DFT results

[DFT-HSE06] Cu2CdSnS4 (space group Fmm2): mean electron mass = 0.16 electron masses
[DFT-PBEsol] Fr2HgLi2Se4Zn (space group C222): mean electron mass = 0.14 electron masses
[r2SCAN+D3(BJ)] As2Ge (space group Pbam), free-standing 2D crystal, 1 layer thick: mean electron mass = 0.22 electron masses
[DFT-r2SCAN] Ag4Ga4SSe7 (space group P1): mean electron mass = 0.11 electron masses
[DFT-PBEsol] As2SiSr (space group I-42d): mean electron mass = 0.37 electron masses
[LDA (VWN)] Te2AsPS (space group C2/m): mean electron mass = 0.08 electron masses
[HISS] Cu2SnCl6 (space group R3): mean electron mass = 0.65 electron masses
[DFT-r2SCAN] GeO4Rb4 (space group P-1): mean electron mass = 0.40 electron masses
[LDA+U] AuMnO3 (space group P21/m) (remark: not the ground state): mean electron mass = 1.13 electron masses
[MGGAC] Ba4HfZrO8 (space group Cmmm) (remark: doubtful): mean electron mass = 0.55 electron masses
[DFT-r2SCAN] ordered Hf0.6Ti0.4S2 (space group C2/m) (remark: doubtful): mean electron mass = 0.84 electron masses
[DFT-PBEsol] Tl6AsPO8 (space group P3): mean electron mass = 0.42 electron masses
[DFT (LDA)] KRbSe5 (space group Cm): mean electron mass = 0.55 electron masses
[WC] BiP3Rh4S4 (space group R3) (remark: doubtful): mean electron mass = 0.72 electron masses
[DFT-PBEsol] Cd4HgS2Te2Se (space group Cm) (remark: doubtful: the gap is so narrow that the bands may be inverted): mean electron mass = 0.04 electron masses
[DFT-HSE06] CdGeIn2N4 (space group I-42m): mean electron mass = 0.11 electron masses
[HLE17] AlGaTe3 (space group Cc): mean electron mass = 0.29 electron masses
[rev-vdW-DF2] GeHfO3 (space group R3m): mean electron mass = 0.68 electron masses
[r2SCAN+D3(BJ)] BiCuP2Se6 (space group R-3), free-standing 2D crystal, 1 layer thick: mean electron mass = 0.18 electron masses
[DFT-r2SCAN] C2SSe5Tl4 (space group P1) (remark: doubtful): mean electron mass = 1.45 electron masses
[DFT-PBEsol] Hf3SnO8 (space group P2): mean electron mass = 1.17 electron masses
[TASK] CGeSi5Sn (space group I-4): mean electron mass = 0.25 electron masses
[rVV10] Br6CdV2 (space group C2/m) (remark: not the ground state): mean electron mass = 0.37 electron masses
[r2SCAN+D3(BJ)] AsO8PZn3 (space group P1): mean electron mass = 0.39 electron masses